amorphous InGaO_x (In/Ga = 1/5), Ga atom (bonded to 5 O; to 4 O without the defect; 2.63 Å from the defect) at interstitial H (charge -1; as a hydroxyl; nearest metals Ga at 2.6 Å, Ga at 2.6 Å, In at 2.8 Å, Ga at 3.1 Å and Ga at 3.1 Å); DFT-r2SCAN (remark: such values missed their lab check; a learned potential made the glass; metals trap two of the electrons, and in HSE06 such forms are almost never as stable as charge +1); C_Q (e²qQ/h) of ⁷¹Ga -19.0 MHz; EFG asymmetry parameter η 0.77
glassy Ga2O3, Ga atom (with a share of the trapped electrons; neighbours O at 1.88, 1.97 and 1.99 Å; nearest metal Ga at 2.67 Å; 1.55 Å from the defect) at an O vacancy (charge 0; the missing O was bonded to 3 Ga; nearest metals Ga at 1.5 Å, Ga at 1.6 Å, Ga at 2.2 Å, Ga at 3.4 Å and Ga at 3.5 Å); DFT-r2SCAN (remark: such values missed their lab check; a learned potential made the glass); C_Q (e²qQ/h) of ⁷¹Ga -26.7 MHz; EFG asymmetry parameter η 0.37
amorphous In-Ga-Zn oxide (In:Ga:Zn = 1:1:4), Ga atom (bonded to 4 O; 2.74 Å from the defect) at an O vacancy (charge +2; the missing O was bonded to 1 In, 1 Ga and 1 Zn; nearest metals In at 2.3 Å, Zn at 2.5 Å, Ga at 2.7 Å, In at 3.4 Å and In at 3.5 Å); DFT-r2SCAN (remark: such values missed their lab check; a learned potential made the glass); C_Q (e²qQ/h) of ⁷¹Ga -19.8 MHz; EFG asymmetry parameter η 0.61
amorphous In-Ga-Zn oxide (In:Ga:Zn = 1:2:1), Ga atom (bonded to 5 O; 2.97 Å from the defect) at interstitial H (charge +1; as a hydroxyl; nearest metals Ga at 2.5 Å, In at 2.7 Å, Zn at 2.7 Å, In at 2.9 Å and Ga at 2.9 Å); HSE06 on r2SCAN geometries (remark: such values missed their lab check; a learned potential made the glass); C_Q (e²qQ/h) of ⁷¹Ga -30.8 MHz
amorphous GaZnO_x (Ga/Zn = 5/1), Ga atom (bonded to 5 O at 1.89 to 2.16 Å), non-defective cell, melt-quench realization 2; r2SCAN with semicore states (remark: such values missed their lab check; a learned potential made the glass); C_Q (e²qQ/h) of ⁷¹Ga -12.6 MHz
amorphous mixed oxide of indium, gallium and zinc in the atomic proportions 1:4:1, Ga atom (bonded to 4 O; 2.77 Å from the defect) at interstitial H (charge +1; as a hydroxyl; nearest metals Ga at 2.4 Å, Ga at 2.6 Å, In at 2.6 Å, Ga at 2.8 Å and Ga at 2.9 Å); LAK on r2SCAN geometries (remark: such values missed their lab check; a learned potential made the glass; includes a lasting rearrangement of the glass); C_Q (e²qQ/h) of ⁷¹Ga -15.9 MHz
amorphous mixed oxide of indium, gallium and zinc in the atomic proportions 2:3:1, Ga atom (bonded to 4 O and 1 H; to 5 O without the defect; 1.87 Å from the defect) at an O vacancy holding one H (charge +1; as H on metal; the missing O was bonded to 1 In, 2 Ga and 1 Zn; nearest metals Ga at 2.0 Å, Ga at 2.2 Å, Zn at 2.2 Å, In at 2.6 Å and Ga at 2.9 Å); LAK on r2SCAN geometries (remark: such values missed their lab check; a learned potential made the glass; includes a lasting rearrangement of the glass); C_Q (e²qQ/h) of ⁷¹Ga -12.2 MHz
amorphous mixed oxide of indium, gallium and zinc in the atomic proportions 2:1:2, Ga atom (neighbours O at 1.84, 1.91, 2.07 and 2.20 Å; H at 1.68 Å; nearest metal Zn at 2.91 Å; 1.68 Å from the defect) at an O vacancy holding one H (charge +1; as H on metal; the missing O was bonded to 1 In, 1 Ga and 1 Zn; nearest metals Ga at 1.8 Å, Zn at 1.9 Å, In at 2.2 Å, In at 3.5 Å and Ga at 3.5 Å); DFT-r2SCAN (remark: such values missed their lab check; a learned potential made the glass); C_Q (e²qQ/h) of ⁷¹Ga -19.8 MHz; EFG asymmetry parameter η 0.84
amorphous mixed oxide of indium, gallium and zinc in the atomic proportions 3:1:1, Ga atom (bonded to 4 O; 3.96 Å from the defect) at interstitial H (charge -1; as H on metal; nearest metals In at 1.7 Å, In at 2.1 Å, In at 3.1 Å, In at 3.5 Å and Ga at 4.0 Å); DFT-r2SCAN (remark: such values missed their lab check; a learned potential made the glass; usually not the lowest form at this charge; includes a lasting rearrangement of the glass; the sign means little, as η is near 1); C_Q (e²qQ/h) of ⁷¹Ga 15.0 MHz; EFG asymmetry parameter η 0.94
low-density amorphous structure of InGaZnO4 at 5.53 grams per cubic centimetre, Ga atom (neighbours O at 1.79, 1.83, 1.89 and 1.95 Å; nearest metal Zn at 2.82 Å; 3.06 Å from the defect) at an O vacancy (charge +2; the missing O was bonded to 1 In and 2 Ga; nearest metals In at 2.3 Å, Ga at 2.5 Å, Zn at 2.9 Å, Ga at 3.1 Å and Ga at 3.5 Å); LAK on r2SCAN geometries (remark: such values missed their lab check; a learned potential made the glass); C_Q (e²qQ/h) of ⁷¹Ga -20.1 MHz; EFG asymmetry parameter η 0.46
amorphous mixed oxide of indium, gallium and zinc in the atomic proportions 1:3:6, Ga atom (bonded to 4 O at 1.84 to 1.93 Å), non-defective cell, melt-quench realization 3; LAK on r2SCAN geometries (remark: such values missed their lab check; a learned potential made the glass); C_Q (e²qQ/h) of ⁷¹Ga 18.2 MHz
amorphous In-Ga-Zn oxide (In:Ga:Zn = 1:3:2), Ga atom (bonded to 4 O; 2.38 Å from the defect) at interstitial H (charge -1; as a hydroxyl; nearest metals Ga at 2.4 Å, Ga at 2.4 Å, In at 2.6 Å, In at 2.6 Å and Ga at 3.0 Å); LAK on r2SCAN geometries (remark: such values missed their lab check; a learned potential made the glass; it may ionize in a larger cell; metals trap two of the electrons, and in HSE06 such forms are almost never as stable as charge +1); C_Q (e²qQ/h) of ⁷¹Ga -15.6 MHz
amorphous In-Ga-Zn oxide (In:Ga:Zn = 1:1:2), Ga atom (bonded to 4 O; 3.69 Å from the defect) at an O vacancy (charge 0; the missing O was bonded to 2 Ga and 1 Zn; nearest metals Ga at 1.5 Å, Ga at 1.8 Å, Ga at 3.2 Å, Zn at 3.3 Å and Zn at 3.4 Å); HSE06 on r2SCAN geometries (remark: such values missed their lab check; a learned potential made the glass; includes a lasting rearrangement of the glass); C_Q (e²qQ/h) of ⁷¹Ga 12.6 MHz
amorphous In-Ga oxide (In:Ga = 3:1), Ga atom (bonded to 5 O; 3.12 Å from the defect) at an O vacancy (charge +2; the missing O was bonded to 3 In and 1 Ga; nearest metals In at 2.2 Å, Ga at 2.3 Å, In at 2.3 Å, In at 2.8 Å and Ga at 3.1 Å); DFT-r2SCAN (remark: such values missed their lab check; a learned potential made the glass); C_Q (e²qQ/h) of ⁷¹Ga 15.3 MHz; EFG asymmetry parameter η 0.79
amorphous GaZnO_x (Ga/Zn = 2/1), Ga atom (bonded to 4 O at 1.80 to 1.89 Å) (the lower in coupling of 2 such), non-defective cell, melt-quench realization 2; LAK on r2SCAN geometries (remark: such values missed their lab check; a learned potential made the glass); C_Q (e²qQ/h) of ⁷¹Ga -23.4 MHz
amorphous In-Ga-Zn oxide (In:Ga:Zn = 3:1:2), Ga atom (bonded to 4 O; to 5 O without the defect; 3.07 Å from the defect) at an O vacancy holding two H (charge 0; as two H on metals; the missing O was bonded to 2 In and 1 Ga; nearest metals In at 1.8 Å, Ga at 2.1 Å, In at 2.4 Å, Ga at 3.1 Å and Zn at 3.4 Å); LAK on r2SCAN geometries (remark: such values missed their lab check; a learned potential made the glass; includes a lasting rearrangement of the glass); C_Q (e²qQ/h) of ⁷¹Ga 18.6 MHz
amorphous GaZnO_x (Ga/Zn = 1/1), Ga atom (bonded to 5 O; 2.99 Å from the defect) at interstitial H (charge -1; as H on metal; nearest metals Zn at 1.6 Å, Ga at 2.2 Å, Ga at 2.4 Å, Ga at 2.9 Å and Ga at 3.0 Å); DFT-r2SCAN (remark: such values missed their lab check; a learned potential made the glass; usually not the lowest form at this charge; the sign means little, as η is near 1); C_Q (e²qQ/h) of ⁷¹Ga -18.1 MHz; EFG asymmetry parameter η 0.94
amorphous In-Ga oxide (In:Ga = 1:2), Ga atom (bonded to 5 O; 2.41 Å from the defect) at interstitial H (charge -1; as a hydroxyl; nearest metals Ga at 2.4 Å, In at 2.5 Å, In at 2.8 Å, Ga at 2.9 Å and Ga at 3.0 Å); HSE06 on r2SCAN geometries (remark: such values missed their lab check; a learned potential made the glass; it may ionize in a larger cell; metals trap two of the electrons, and in HSE06 such forms are almost never as stable as charge +1); C_Q (e²qQ/h) of ⁷¹Ga -22.0 MHz
amorphous In-Ga oxide (In:Ga = 1:1), Ga atom (bonded to 4 O; 3.52 Å from the defect) at an O vacancy holding one H (charge +1; as H on metal; the missing O was bonded to 2 In and 1 Ga; nearest metals In at 1.8 Å, In at 2.0 Å, Ga at 2.8 Å, In at 3.6 Å and Ga at 3.7 Å); HSE06 on r2SCAN geometries (remark: such values missed their lab check; a learned potential made the glass; includes a lasting rearrangement of the glass); C_Q (e²qQ/h) of ⁷¹Ga -4.1 MHz
amorphous In-Ga-Zn oxide (In:Ga:Zn = 2:1:1), Ga atom (bonded to 4 O; 3.39 Å from the defect) at interstitial H (charge +1; as a hydroxyl; nearest metals Zn at 2.4 Å, Ga at 2.5 Å, In at 2.7 Å, Zn at 2.8 Å and Ga at 3.1 Å); HSE06 on r2SCAN geometries (remark: such values missed their lab check; a learned potential made the glass); C_Q (e²qQ/h) of ⁷¹Ga 24.1 MHz
amorphous In-Ga-Zn oxide (In:Ga:Zn = 4:2:3), Ga atom (bonded to 4 O at 1.80 to 1.91 Å), defect-free, quenched sample 6; HSE06 on r2SCAN geometries (remark: such values missed their lab check; a learned potential made the glass); C_Q (e²qQ/h) of ⁷¹Ga -18.7 MHz
amorphous mixed oxide of indium, gallium and zinc in the atomic proportions 3:2:1, Ga atom (bonded to 4 O at 1.85 to 1.90 Å), non-defective cell, melt-quench realization 2; DFT-r2SCAN (remark: such values missed their lab check; a learned potential made the glass); C_Q (e²qQ/h) of ⁷¹Ga 10.7 MHz; EFG asymmetry parameter η 0.53
amorphous GaZnO_x (Ga/Zn = 1/2), Ga atom (bonded to 4 O at 1.84 to 1.87 Å), non-defective cell, melt-quench realization 1; DFT-r2SCAN (remark: such values missed their lab check; a learned potential made the glass); C_Q (e²qQ/h) of ⁷¹Ga 8.7 MHz; EFG asymmetry parameter η 0.82